DFT results

At the r2SCAN+U level, V<sub>4</sub>OF<sub>11</sub> (#1) shows an elastic constant C<sub>24</sub> of 14.5 GPa, an elastic constant C<sub>25</sub> of -0.8 GPa, an elastic constant C<sub>26</sub> of -4.4 GPa, an elastic constant C<sub>34</sub> of 16.2 GPa, an elastic constant C<sub>35</sub> of 4.6 GPa and an elastic constant C<sub>36</sub> of -0.9 GPa.

At the r2SCAN level, FeCr<sub>2</sub>Te<sub>4</sub> (#12) shows an elastic constant C<sub>46</sub> of 6.7 GPa.